Simulation summary

Formula & Symmetry & Case & Theory & Remark & Surface energy [J/m²] \\
\hline
(210)-oriented pyrite CuS$_2$ surface & - & - & r²SCAN & - & 0.4 \\
(10$\bar{1}$2)-oriented trigonal HfZr$_2$Rh$_3$ surface & P$\bar{3}$m1 & - & r²SCAN & - & 1.5 \\
(021)-oriented monoclinic In$_2$GeI$_8$ surface & C2/m & - & r2SCAN+rVV10 & - & 0.2 \\
(11$\bar{2}$0)-oriented hexagonal Zr$_7$Ir$_3$ surface & P6$_3$mc & - & r²SCAN & - & 1.8 \\
(211)-oriented tetragonal BaLa$_2$S$_4$ surface & I$\bar{4}$2d & - & r²SCAN & - & 0.7 \\
Si2BP & I-42d & (213) surface & r2SCAN+rVV10 & may be polar & 2.0 \\
(001)-oriented monoclinic KCl$_5$ surface & Cm & - & r2SCAN+rVV10 & - & 0.1 \\
KUO3 & Pm-3m & (310) surface & r²SCAN & - & 1.0 \\
(101)-oriented tetragonal Cs$_5$AgO$_2$Te surface & P4/mmm & - & r²SCAN & may be polar & 0.2 \\
monoclinic (HI)(I$_2$) & P2$_1$/c & (001) facet & r2SCAN+rVV10 & - & 0.1 \\
(10$\bar{1}$1)-oriented hexagonal Dy$_5$Pb$_3$N surface & P6$_3$/mcm & - & r2SCAN+rVV10 & - & 1.2 \\
Al3BC & P63/mmc & (20-21) surface & r²SCAN & may be polar & 2.0 \\